Calculated properties

Q: What does r2SCAN+rVV10 give for a surface Si atom (bonded to 3 Si, and to C of the adsorbate; 1.5 Å below the adsorbate-free surface's top heavy atom) beside reacted AlMe3 (split into C2H7AlO (with OH from the slab, on O) and CH3 (on Si)) on OH/H-terminated Si(100)-(2×1) (one of each per dimer, all OH on the same side of the dimer row) (coverage 0.85 per nm²) (remark: other products may be lower)?
A: The shortest bond length Si-Si is 2.36 Å, the longest bond length Si-Si is 2.41 Å and the bond length Si-C (to the adsorbate) is 1.88 Å.